DFT results

PBEsol run on Fe2Pt3Al (Cmmm, #65), ferromagnetically ordered finished: total magnetic moment per atom = 1.06 μB/atom
vdW-DF-C09 run on CaMoF6 (Fm-3m, #225) finished: total magnetic moment per atom = 0.25 μB/atom
HISS run on Re3Se2Te4 (P-6m2, #187) finished: total magnetic moment per atom = 0.23 μB/atom
HSE06 run on Mn2AlGaGe2 (Imma, #74), alternating spin-up and spin-down (110) planes finished: total magnetic moment per atom = 0.00 μB/atom
SCAN+rVV10 run on Nb3CrN4 (R-3m, #166), same cell size and shape as Hf3CrN4 (remark: doubtful) finished: total magnetic moment per atom = 0.31 μB/atom
MVS run on Mn3Ga5 (Pmmm) finished: total magnetic moment per atom = 1.34 μB/atom
mBEEF run on Ti2Fe2Ir4CoNi3Ga4 (Fmm2) finished: total magnetic moment per atom = 0.44 μB/atom
r²SCAN run on Fe3CoPd2Ni6 (P4mm, #99), under biaxial strain of +1% in the (110) plane finished: total magnetic moment per atom = 1.36 μB/atom
LDA run on Mn2NiGaN (P4/mmm) finished: total magnetic moment per atom = 0.58 μB/atom
HISS run on FePdNi (C2/m, #12) finished: total magnetic moment per atom = 1.50 μB/atom
r²SCAN run on AgNi2VS4 (P-42m), +1% biaxial strain in the (001) plane finished: total magnetic moment per atom = 0.25 μB/atom
PBEsol+U run on BaMnOsO6 (P312, #149) finished: total magnetic moment per atom = 0.56 μB/atom